DFT results

[HSE06] alpha-quartz silica, Pt(i) center, charge -1, spin 1/2, about C1 symmetry, nucleus: O with 2 Si at 1.61 to 1.64 Å, 3.12 Å from the atom with the most spin (remark: this charge is never the stable one): net p spin on the atom (in its PAW sphere) = 0.012 electrons
[HSE06] polar orthorhombic hafnium oxide [No. 29], N(O) center, charge 0, spin 1/2, on the O site with 3 Hf at a mean 2.10 Å, about C1 symmetry, nucleus: O with 4 Hf at 2.12 to 2.26 Å, 2.8 Å from the atom with the most spin (remark: the electron may be partly the host's own): net p spin on the atom (in its PAW sphere) = 0.019 electrons
[HSE06] InGaZnO4 [P2/m], Al on Ga's site next to a vacancy of Ga, Ga and Zn ordered in rows, charge -2, spin 1/2, about Cs symmetry, nucleus: O with 1 Al at 1.81 Å and 2 Zn at 1.90 Å, 2.57 Å from the atom with the most spin: net p spin on the atom (in its PAW sphere) = 0.126 electrons
[HSE06] α-alumina [No. 167], O(i)-C(Al) associate, charge 0, spin 1/2, about C1 symmetry, nucleus: O with 1 C at 1.20 Å, part of the defect, 1.84 Å from the atom with the most spin (remark: this charge is never the stable one): net p spin on the atom (in its PAW sphere) = 0.211 electrons